Calculated properties

| formula | symmetry | system | functional | remark | enthalpy with the P42/mnm phase taken as zero [meV/atom] |
|---|---|---|---|---|---|
| CSe2 | Pbcn | at 2 GPa | SOGGA11-X | doubtful: it includes the strain energy of another functional's geometry | -13.52 |